HSE06 run on cubic ZrMnRhGe (F4̄3m, #216) finished: calculated VBM–CBM gap = 0.9 eV